Calculated properties

compound; space group; functional; formation energy [eV atom⁻¹]
YNiGa; P6_3/mmc; DFT (r2SCAN); -0.62
TiNb3In; C2/m; DFT (r2SCAN); -0.03
CaYMg17; R3m; DFT (r2SCAN); -0.03
SrYbAsI; R3m; r²SCAN+rVV10; -1.63